First-principles data

PBEsol ΔSCF on r2SCAN+rVV10 geometries predicts that an N atom (in C6H16N2Ti; bonded to 2 C and Ti; one of 2 alike) of the adsorbed product of the step O-H* + O-Ti(NEtMe)3* → (O)2Ti(NEtMe)2* + HNEtMe (earlier: Ti(NEtMe)4 binds at O-H and loses NEtMe as HNEtMe) on OH-terminated anatase TiO2(001) (4.7 terminal OH nm⁻²) (coverage 0.78 × 10¹⁴ cm⁻²) (remark: not checked against measurements; the real surface's full reconstruction is left out; the product may have lower forms) has a core-level N 1s binding-energy shift (relative to N bonded to 2 C and Ti in gaseous Ti(NEtMe)4) of 0.44 eV.